Simulation summary

Compound  Space group  System  Functional  Remark  Result
Y3Sc2InN6  P3m1  -  LDA (VWN)  -  computed smallest direct gap 0.911 eV
Ti2CuPdGa2  P-6m2  -  TM  -  energy of formation -0.51 eV/atom
SiCN2  Pmn21, No. 31  -  AM05  -  hole mass (harmonic mean over directions) 0.571 m_e
CuCo3Ti4  Pmmm, No. 47  -  WC  doubtful: the result may owe much to the strain of another method's geometry  largest spin moment on one atom 0.719 μB
CdAs2  I4122, No. 98  [110] axis strained uniaxially by -2.4%  r2SCAN  -  volume 25.1 Å³/atom
AuNb8  I4/mmm, No. 139  -  r²SCAN+SOC  -  computed band gap 0.00 eV
ruarsite (RuAsS)  P21/c  -  B1WC  -  computed smallest direct gap 2.119 eV
ordered Sn0.1Ge0.3Si0.6  I-4m2, No. 119  [110] axis strained uniaxially by -3%  PBE0  -  volume 21.8 Å³/atom
IrAuS2  R-3m, No. 166  [0001] axis strained uniaxially by +1%  PBEsol  -  energy relative to the unstrained cell 1.432 meV/atom; uniaxial stress, positive in tension 2.453 GPa
InGeGaSe3  Fmm2, No. 42  -  r2SCAN  -  density of states within about 0.4 eV of the Fermi level 0.300 states/eV per atom; highest zone-centre vibration of the computed cell 176.8 cm⁻¹
Cu3Pt2  R-3m, No. 166  -  EAM (force field)  -  lowest optical phonon at the zone centre (negative if imaginary) 40.19 cm⁻¹
HInSe2  R3m, No. 160  -  MACE-MPA-0 (machine-learned potential)  -  lowest optical phonon at the zone centre (negative if imaginary) 85.13 cm⁻¹
ZnTeO4  P2/c, No. 13  -  HSE06  -  computed band gap 2.92 eV
CuIr2Ta  I4/mmm, No. 139  biaxially strained by +0.8% in the (001) plane  r2SCAN  -  lattice constant a 4.044 Å; lattice constant c 7.101 Å; density 17.99 g/cm³; mean distance to the nearest neighbour 2.691 Å; shortest distance from Ir to its first shell of neighbours 2.691 Å; longest distance from Ir to its first shell of neighbours 2.859 Å
InPt5  P-62m, No. 189  (0001) biaxial strain, ε_∥ = +1.6%, ε_⊥ = 0  PET-OMat-S (machine-learned potential)  -  lowest optical phonon at the zone centre (negative if imaginary) 56.96 cm⁻¹
orthorhombic CuGeO3  -  (001) biaxial strain, ε_∥ = +1%, ε_⊥ = 0  HSE03  not the ground state  largest spin moment on one atom 0.773 μB